With r²SCAN+rVV10, we obtain for BiNa2RbI6 (space group R3, #146) a calculated band-gap energy of 3.2 eV.